DFT results

## A-lanthanum(III) oxide, defect pair of a F-for-O substitution and a N-for-O substitution, charge -1, spin 1/2, on the O site with 6 La at a mean 2.73 Å and the O site with 4 La at a mean 2.39 Å, about Cs symmetry, nucleus: La with 7 O at 2.31 to 2.77 Å, 3.96 Å from the atom with the most spin
PBEsol on HSE06 geometries results
remark: hardly checked against measurements for such a metal; this charge is never the stable one; the defect's images may have set the spin's place; the orbital term is left out, and may be large; the isotropic part lacks core polarization
A_iso(¹³⁹La): 14.5 MHz
axial component T of the ¹³⁹La A-tensor (A∥ = a_iso + 2T): 0.37 MHz